Computed values

## Nb4V2Si5 (space group Ibam), crystal structure from r2SCAN, cell edges c, a, b in order of increasing length
HSE06 results
ballistic conductance per area (across the (001) plane): 0.419 ×10¹⁵ S/m²
ballistic conductance per area (across the (100) plane): 0.379 ×10¹⁵ S/m²
ballistic conductance per area (across the (010) plane): 0.263 ×10¹⁵ S/m²
ballistic conductance per area (across the (110) plane): 0.366 ×10¹⁵ S/m²
ballistic conductance per area (across the (101) plane): 0.431 ×10¹⁵ S/m²
ballistic conductance per area (across the (011) plane): 0.415 ×10¹⁵ S/m²